Crystal & Space group & System & Theory & Remark & Surface energy [J/m2] \\
\hline
CdTlRbSe$_{2}$ & C2/m & (010) facet, 6.6 Å thin film & HSE06 & doubtful: it includes the strain energy of another functional's geometry & 0.26 \\
SnNi$_{3}$ & Pmmn & (001) facet, 13.5 Å thin film & r²SCAN-L & doubtful: it includes the strain energy of another functional's geometry & 1.28 \\
Ag$_{2}$W$_{3}$ & C2/m & (001) facet, 7.9 Å thin film & PBEsol & doubtful: the cells may differ in a second way, such as a distortion that only some of them made, so their differences needn't come from the stated change & 2.60 \\
SrCaAuZn & Amm2 & (010) surface, 8.6 Å film & PET-OMAD-S (machine-learned potential) & - & 0.58 \\
PdCsBr$_{3}$ & C2/c & (110) facet, 19.0 Å thin film & PBEsol & - & 0.11 \\
InPt$_{2}$U$_{2}$ & P4/mbm & (100) facet, 7.7 Å thin film & r2SCAN & not the ground state; doubtful: it includes the strain energy of another functional's geometry & 1.60 \\
Rh2AgSi & P4/mmm & (110) surface, 6.1 Å film & PBEsol & - & 1.82 \\
InZnZr$_{2}$ & Pmmm & (110) facet, 5.0 Å thin film & vdW-DF2 & doubtful: it includes the strain energy of another functional's geometry & 1.01 \\